{"formula": "GaRh₂Sc₄(0001) surface", "sg": "R-3m, No. 166", "case": "7.3 Å film", "xc": "HSE06", "remark": "doubtful: it includes the strain energy of another functional's geometry", "surface energy per unit area [J/m^2]": 1.09}
{"formula": "In₃Au₃S₃TeSe₂", "sg": "Cm, No. 8", "xc": "PET-OMat-S (machine-learned potential)", "average volume per atom [A^3/atom]": 29.0}
{"formula": "Sc3Pd7", "sg": "C2/m", "case": "(100) surface, 7.0 Å film", "xc": "r2SCAN", "remark": "doubtful", "near-Fermi-level density of states (DOS, window half-width ≈ 0.2 eV) [states/eV per atom]": 0.493}
{"formula": "Rh2Ag3AuZn6", "sg": "I4mm", "xc": "r2SCAN", "near-Fermi-level density of states (DOS, window half-width ≈ 0.4 eV) [states/eV per atom]": 0.245, "Voigt–Reuss–Hill shear modulus [GPa]": 44.48, "VRH Young's modulus [GPa]": 119.5, "formation energy referenced to the P4/mmm phases of RhAu₂Zn₃ and RhAg₂Zn₃ [meV atom⁻¹]": -8.188, "ν_H": 0.344, "speed of sound (longitudinal, polycrystalline) [km/s]": 4.225}
{"formula": "CoSe", "sg": "R-3m", "xc": "r²SCAN+rVV10", "a [Å]": 3.678, "c lattice constant [Å]": 18.52, "ρ [g/cm3]": 6.336, "mean nearest-neighbor separation [Å]": 2.263, "average spacing between adjacent layers [Å]": 6.171, "lab value": "CoSe (NiAs type, P63/mmc): density = 7.65 g/cm³"}
{"formula": "SnPtBaGe₂", "sg": "I4mm, No. 107", "case": "Pd substituting for Pt, 1 in 5", "xc": "r²SCAN+SOC", "remark": "doubtful: it includes the strain energy of another functional's geometry", "substitution energy E_sub [eV]": 0.35}
{"formula": "SrNi2Sb2", "sg": "P4/nmm", "case": "(100) surface, 8.9 Å film", "xc": "LDA", "WF [eV]": 3.78}
{"formula": "Ga₂ZnCu₉", "sg": "P4/mmm, No. 123", "case": "neutral Cu vacancy (site 2 of 4), 48-atom cell", "xc": "PBEsol", "near-Fermi-level density of states (DOS, window half-width ≈ 0.4 eV) [states/eV per atom]": 0.299}
{"formula": "Nb₂Zr₂C₃", "sg": "C2/m, No. 12", "xc": "PET-OMAD-S (machine-learned potential)", "bulk modulus B_0 [GPa]": 190}
{"formula": "Zn6S2Se3Te", "sg": "P-4m2", "case": "neutral Te-on-Se antisite (site 1 of 2), 24-atom cell", "xc": "HSE06", "mean radial displacement of the defect's first coordination shell (positive outward) [Å]": 0.125, "maximum displacement of a host atom from its unrelaxed position [Å]": 0.144}
{"formula": "Al₃Ga₂O₈(100) surface", "sg": "C2/m, No. 12", "case": "9.0 Å film", "xc": "r²SCAN+D3(BJ)", "WF [eV]": 7.09}
{"formula": "Fe2AlB2", "sg": "P4/mbm", "case": "(101) surface, 8.8 Å film", "xc": "HISS", "magnetic moment [μB/atom]": 0.80}
{"formula": "SrCoZnP", "sg": "P4/nmm", "case": "(101) surface, 3.5 Å film", "xc": "PBEsol", "mean nearest-neighbor separation [Å]": 2.371, "film thickness t from the outermost nuclear positions [Å]": 2.966, "shortest interatomic contact [Å]": 2.085}
{"formula": "Al3In2As2Sb3", "sg": "Cm", "xc": "vdW-DF2", "remark": "doubtful: it includes the strain energy of another functional's geometry", "formation energy [eV per atom]": -0.28}
{"formula": "zinc metasilicate", "sg": "Ibam, No. 72", "case": "Nb substituting for Zn, 12.5% Nb", "xc": "PBEsol", "remark": "doubtful: the moment doesn't fit the electron count, so bands are partly filled on this k-mesh", "cell spin magnetic moment [μB]": 2.882, "highest spin moment of any atom [μB]": 1.368}
{"formula": "Zr₃CaN₄", "sg": "P6₃/mmc, No. 194", "case": "neutral Zr vacancy (site 2 of 2), 48-atom cell", "xc": "r²SCAN+SOC", "near-Fermi-level density of states (DOS, window half-width ≈ 0.4 eV) [states/eV per atom]": 0.205}
{"formula": "AlPS₂Se₂", "sg": "P222, No. 16", "case": "neutral Al vacancy (next to 4 S), 24-atom cell", "xc": "HSE06+D3(BJ)", "computed widest band gap in the vicinity of the Fermi level [eV]": 1.527, "computed ε(lowest unoccupied) − ε(highest occupied) [eV]": 1.527, "cell spin magnetic moment [μB]": 1, "highest spin moment of any atom [μB]": 0.291}
{"formula": "Ir₃Fe", "sg": "Pm-3m, No. 221", "case": "Cu substituting for Fe, 1 in 8", "xc": "r²SCAN+rVV10", "near-Fermi-level density of states (DOS, window half-width ≈ 0.4 eV) [states/eV per atom]": 0.937, "spin polarization P close to the Fermi level [%]": 17.25, "cell spin magnetic moment [μB]": 26.05, "highest spin moment of any atom [μB]": 3.268}
{"formula": "TaPd6Al", "sg": "P4/mmm", "case": "neutral O interstitial, 32-atom cell, from the pure elements", "xc": "MACE-MPA-0 (machine-learned potential)", "energy of formation [eV]": -0.55}
{"formula": "NiB", "sg": "Pnma", "case": "(110) surface, 7.8 Å film", "xc": "BEEF-vdW", "remark": "doubtful: it includes the strain energy of another functional's geometry", "surface energy per unit area [J/m^2]": 2.12}
{"formula": "WTaGe₂Si₂(110) surface", "sg": "P4/mmm, No. 123", "case": "4.6 Å film", "xc": "HSE12s+SOC", "remark": "doubtful: it includes the strain energy of another functional's geometry", "surface energy per unit area [J/m^2]": 2.03}
{"formula": "ZnAgCu₅O₈", "sg": "Immm, No. 71", "xc": "GAM", "computed VBM–CBM gap [eV]": 0.00}
{"formula": "Zn2WO4", "sg": "C2/c", "xc": "PBEsol", "bulk modulus B_0 [GPa]": 90}
{"formula": "LiNaC₂N₂", "sg": "Pmc2₁, No. 26", "xc": "LDA", "remark": "doubtful", "reciprocal of the direction-averaged inverse hole effective mass [m0]": 6.512}
{"formula": "Ac₂SiBr₂", "sg": "P-3m1, No. 164", "xc": "N12", "conduction-band effective mass [m0]": 0.30}
{"formula": "Ba2O", "sg": "P4/nmm", "case": "(100) surface, 12.6 Å film", "xc": "HSE06", "WF [eV]": 2.04}
{"formula": "RhNbAs₂", "sg": "Pnma, No. 62", "xc": "PBEsol", "lowest Γ-point phonon frequency excluding acoustic modes (imaginary reported as negative) [cm^-1]": 70.01}
{"formula": "PtAgCu5Al", "sg": "R3m", "case": "(11-20) surface, 6.2 Å film", "xc": "vdW-DF-C09", "remark": "doubtful", "near-Fermi-level density of states (DOS, window half-width ≈ 0.2 eV) [states/eV per atom]": 0.352}
{"formula": "RbKCs₂TeSe₅", "sg": "Cm, No. 8", "xc": "SCAN", "conduction-band effective mass [m0]": 0.55}
{"formula": "Ga₃InP₃As", "sg": "Amm2, No. 38", "case": "neutral interstitial H atom, 32-atom cell, from the pure elements", "xc": "HSE06", "remark": "doubtful: it includes the strain energy of another functional's geometry", "energy of formation [eV]": 2.16}
{"formula": "nickel carbide", "sg": "R-3c, No. 167", "xc": "r2SCAN", "a [Å]": 4.552, "c lattice constant [Å]": 12.81, "lab value": "a = 4.553, c = 12.92 Å (rhombohedral, hexagonal axes)"}
{"formula": "Ga₂AuMn", "sg": "Pmma, No. 51", "xc": "HSE06", "near-Fermi-level density of states (DOS, window half-width ≈ 0.4 eV) [states/eV per atom]": 0.305, "spin polarization P close to the Fermi level [%]": -19.35, "highest spin moment of any atom [μB]": 3.738}